Ga2AlAsSe3(010) (Cm), 3.9 Å film / WC / CBM depth below vacuum 3.5 eV
Cs2AgAuCl2Br4(100) (I4/mmm), 7.5 Å film / HSE06 / CBM depth below vacuum 4.8 eV
CaAgSb (Pnma), (010) surface, 9.1 Å film / TASK / CBM depth below vacuum 2.4 eV
ScGaN2(10-10) (R-3m), 3.6 Å film / GAM / CBM depth below vacuum 3.4 eV
ScPS4 (P-1), 2D sheet, 1 layer / LDA / CBM depth below vacuum 4.8 eV
InGaS2Se (Cmc2_1), 2D sheet, 3 layers / r²SCAN+D3(BJ)-ATM / CBM depth below vacuum 4.6 eV
RbScTe2(11-20) (P6_3/mmc), 4.3 Å film / r2SCAN / CBM depth below vacuum 2.9 eV
ScOBr (Pmmn), 2D sheet, 2 layers / SCAN+rVV10 / CBM depth below vacuum 3.8 eV
ScNiGe(010) (Pnma), 4.0 Å film / r2SCAN / CBM depth below vacuum 4.0 eV
Mg2ZrO4 (C2/m), (010) surface, 5.0 Å film / r2SCAN / CBM depth below vacuum 2.9 eV
hexagonal Gd2O3(11-20) (P-3m1), 3.7 Å film / EV93 / CBM depth below vacuum 1.6 eV; vs experiment: Gd2O3 (Ia-3): electron affinity 2.5 eV
CdSnS2(11-20) (P6_3mc), 9.9 Å film / HISS / CBM depth below vacuum 3.5 eV
YZnAsO (R-3m), (11-20) surface, 7.8 Å film / PBEsol / CBM depth below vacuum 3.0 eV
BiMnO3(100) (Pnma), 8.4 Å film / HSE06 / CBM depth below vacuum 4.4 eV
Cs2NiCl5(100) (I4mm), 18.0 Å film / vdW-DF2 / CBM depth below vacuum 5.9 eV
Ca2GaGeAs (P21/m), (010) surface, 4.1 Å film / HSE12 / CBM depth below vacuum 2.1 eV